Computed values

At the BEEF-vdW on rescaled rev-vdW-DF2 geometries level, the ZrSi2(021) slab containing one Si_Zr antisite defect 4.6 Å from its Si-terminated surface (axes c < a < b) (remark: the same calculation in rev-vdW-DF2 missed its lab check on pure metals; metastable, as a structure with a displaced host atom lies lower) shows a substitutional energy of Si at the Zr site (μ_Si and μ_Zr from the pure solids) of 4.69 eV.